BaGeO3 (001)/MgO (100) junction by r2SCAN+rVV10 with HSE06 band edges → valence offset (film less substrate) -2.14 eV, conduction offset (film less substrate) -3.33 eV
Y2SiO5 (−111)–Ru (0001) interface by r2SCAN+rVV10 with HSE06 band edges → electron barrier 2.94 eV